Calculated properties

compound, symmetry, system, theory, remark, result
bcc Fe(001) surface, Im3̄m, film 7.0 angstroms in thickness, DFT-PBEsol, -, net moment 2.53 μB/atom
cubic Hf₃ZrPt₄Ge₄, P4̄3m, -, PET-OMat-S (machine-learned potential), -, shear modulus (Hill average) 56.68 GPa; Young's modulus (Hill average) 150.4 GPa; highest zone-centre vibration of the computed cell 222.7 cm⁻¹; energy of mixing from ZrPtGe and HfPtGe in the F-43m structure -0.585 meV/atom; Poisson's ratio (Hill average) 0.327; longitudinal speed of sound in a polycrystal 4.299 km/s
orthorhombic MgSiN₂, Pna2₁, "neutral vacant Si site, 32-atom supercell", DFT-r2SCAN, -, net spin moment of the cell 4 μB; largest spin moment on one atom 0.585 μB
CsICl2, R-3m, "Te substituting for I, 1 in 8", PBE+D3(BJ), -, calculated widest gap near the Fermi level 1.222 eV; calculated gap between filled and empty levels 0.000 eV
monoclinic In₂AlPAs₂(010) surface, Cm, film 4.2 angstroms in thickness, DFT-PBE, -, calculated smallest direct gap 1.843 eV
cubic Zn₄SnSiO₈, F4̄3m, -, DFT-r2SCAN, -, energy of formation -1.86 eV/atom
tetragonal AlSb, I4̄m2, -, rev-vdW-DF2, -, density of states within about 0.2 eV of the Fermi level 0.386 states/eV per atom; mean Fermi velocity 11.67 10⁵ m/s
monoclinic NiAgCu₄(010) surface, Cm, film 7.4 angstroms in thickness, RPBE, -, work function 4.11 eV
trigonal AuCuSn₂(101̄0) surface, P3̄m1, film 7.3 angstroms in thickness, DFT-PBEsol, -, mean distance to the nearest neighbour 2.628 Å; distance between the film's outermost nuclei 5.613 Å; shortest distance between two atoms 2.611 Å
orthorhombic Zn₃SSe₂(100) surface, Cmc2₁, film 5.9 angstroms in thickness, PBE+D3(BJ), -, electron affinity 3.49 eV
GeBiSbSe₄, -, free-standing 2D crystal, vdW-DF2, doubtful, ionization energy 5.02 eV
rhombohedral Ni₂Al₅, R3̄m, -, revPBE, -, calculated band gap 0.00 eV
Cd3Zn3S5Se, P3m1, "neutral Cd vacancy (site 1 of 3), 36-atom cell, from the pure elements", DFT-PBEsol, -, defect formation energy 3.65 eV
Si4Ge3C, P-43m, "P substituting for Si, 1 in 16", DFT-PBE, -, lattice constant a 5.308 Å; mean distance from the doped site to its nearest neighbour 2.291 Å; change in volume per atom 1.337 %
monoclinic FeCo₄(100) surface, C2/m, film 3.6 angstroms in thickness, DFT-PBEsol, -, density of states within about 0.2 eV of the Fermi level 1.121 states/eV per atom; spin polarisation near the Fermi level -66.11 %; largest spin moment on one atom 2.643 μB
rhombohedral YCl, R3̄m, -, rev-vdW-DF2, -, volume 27.4 Å³/atom
tetragonal RbInS₂, I4̄2d, -, HSE06@PBE, -, calculated band gap 2.85 eV
tetragonal HfZrC₂(110) surface, P4/mmm, film 9.3 angstroms in thickness, revPBE, -, density of states within about 0.2 eV of the Fermi level 0.173 states/eV per atom
rhombohedral LiSnCl₃, R3c, -, DFT-PBE, -, lattice constant a 7.010 Å; lattice constant c 18.46 Å
TiNi3-type ThPd3, P63/mmc, "neutral Pd vacancy (site 1 of 2), 32-atom cell", DFT-PBEsol, -, density of states within about 0.4 eV of the Fermi level 0.269 states/eV per atom
γ-Mg₂SiO₄, -, "neutral H at an interstitial site, 28-site supercell, all Δμ = 0 relative to the elemental phases", MACE-MPA-0 (machine-learned potential), -, defect formation energy 1.48 eV
tetragonal ThRhSi₃, I4mm, "Zn replacing Si (4-fold site), 1 of 15 replaced", DFT-PBEsol, -, substitution energy 0.54 eV
trigonal Ba₂TiNbS₆(101̄0) surface, P3̄m1, film 17.3 angstroms in thickness, DFT (LDA), -, surface energy 0.38 J/m2
hexagonal MgS, P6₃mc, "neutral vacant Mg site (site 1 of 4), 48-atom supercell", DFT-PBEsol, -, net spin moment of the cell 2 μB; largest spin moment on one atom 0.312 μB